formula & system & method & remark & log10 of the rate constant of crossing the barrier in s⁻¹ (from the adsorbed state, 100 °C) & log10 of the rate constant of crossing the barrier in s⁻¹ (from the adsorbed state, 200 °C) & log10 of the rate constant of crossing the barrier in s⁻¹ (from the adsorbed state, 300 °C) & log10 of the rate constant of crossing the barrier in s⁻¹ (from the adsorbed state, 400 °C) \\
\hline
Ge(100)-(2×1), with one OH and one H on each dimer, and every OH on the same side of the row & reaction O-H* + SiH(NMe2)3 → O-SiH(NMe2)2* + HNMe2 (first ligand exchange), 1.28 nm² cell & transition-state theory on ωB97M-V//r2SCAN+rVV10 with a CCSD(T) cluster correction & r2SCAN+rVV10 missed its lab check on barriers & 3.0 & 5.0 & 6.3 & 7.2 \\